Computed values

We ran r2SCAN on HSE06 geometries on the (Li(Al) + Be(Al)) complex in AlN (charge -1, spin 1, about C1 symmetry, nucleus: Al with 4 N at 1.87 to 1.91 Å, 4.64 Å from the atom with the most spin) (remark: the isotropic part lacks core polarization) and found that its a_iso(²⁷Al) is -12.5 MHz and its ²⁷Al dipolar hyperfine coupling b (A_∥ = a_iso + 2b) is 0.39 MHz.
We ran r2SCAN on HSE06 geometries on Mg on Hf's site next to Ti on Hf's site in HfO2 (Pca21) (charge -1, spin 1/2, about C1 symmetry) (remark: this charge is never the stable one; the electron may be partly the host's own) and found that its sum of Hf atomic spin populations is -0.03 electrons, its sum of Mg atomic spin populations is -0.01 electrons, its sum of O atomic spin populations is 1.03 electrons and its sum of Ti atomic spin populations is 0.00 electrons.
We ran HSE06 ΔSCF on r2SCAN geometries on Y on Ca's site next to interstitial H in CaF2 (Fm-3m) (charge 0, atom: Y with 1 H at 2.21 Å and 8 F at 2.28 to 2.40 Å, part of the defect) (remark: such values missed their lab check, which had only other elements) and found that its Y 3d BE shift referenced to the yttrium-on-calcium defect with charge +1 is -1.31 eV.
When an O atom (bonded to 1 In and 2 Ga; 3.07 Å from the defect) at an O vacancy with one H 3.9 Å away (charge -1; as H on metal; the missing O was bonded to 1 In, 2 Ga and 1 Zn; the metals nearest to the vacant site are Zn at 1.5 Å, Ga at 1.8 Å, Ga at 2.1 Å, Zn at 2.6 Å and In at 3.6 Å) in a-In–Ga–Zn–O with cation ratio In:Ga:Zn = 2:3:1 is calculated with r²SCAN (remark: such values missed their lab check; a learned potential made the glass; metals trap two of the electrons, and in HSE06 such forms are almost never as stable as charge +1), the ¹⁷O NMR quadrupolar coupling parameter C_Q is 5.33 MHz and the quadrupolar asymmetry is 0.82.
When the H(i) defect in c-BAs (total spin moment of 0 μB in the +1 charge state and 1 μB in the 0 charge state) is calculated with HISS (remark: such values missed their lab check), the reorganisation energy λ for q = +1, starting at the q = 0 equilibrium geometry is 0.25 eV, the electron–phonon coupling strength (Huang–Rhys factor) in charge state +1, from the geometry of charge state 0 is 8.3, the effective vibrational energy ħΩ of the charge +1 state along the +1/0 configuration coordinate is 30 meV, the reorganisation energy λ for q = 0, starting at the q = +1 equilibrium geometry is 0.32 eV, the electron–phonon coupling strength (Huang–Rhys factor) in charge state 0, from the geometry of charge state +1 is 10 and the effective vibrational energy ħΩ of the charge 0 state along the +1/0 configuration coordinate is 31 meV.
We ran LC-ωPBE-D3(BJ)/SMD//B3LYP-D4 on the aqueous cleavage of the Si-Si bond of SiH(OH)-SiH2 in the ring SiH(OH)(SiH2)5 (a cluster model of amorphous silicon) by HF2⁻ (3 further explicit waters, etchant at 1 mol/L, associative path) (remark: this method missed its lab check) and found that its Gibbs energy ΔG of the post-reactive complex relative to the reactants at infinite separation (25 °C) is -76.9 kJ mol⁻¹.
When a Ga atom (bonded to 4 O; 3.19 Å from the defect) at an O vacancy (charge 0; the missing O was bonded to 3 Ga; nearest metals Ga at 1.6 Å, Ga at 1.7 Å, Ga at 2.3 Å, Ga at 3.2 Å and Ga at 3.3 Å) in amorphous oxide of Ga and Zn in the atomic ratio 5:1 is calculated with HSE06 on r2SCAN geometries (remark: such values missed their lab check; a learned potential made the glass; includes a lasting rearrangement of the glass), the gallium-71 quadrupolar coupling C_Q is -12.8 MHz.
When the (N(C) + N(C)) complex in C (Fd-3m, cubic) (charge +1, D3d symmetry, atom: the other of the defect's two N, with 3 C as neighbours) is calculated with RPBE at r2SCAN's lattice, the ω_E (stiffest axis, all other atoms clamped) is 925 cm^-1.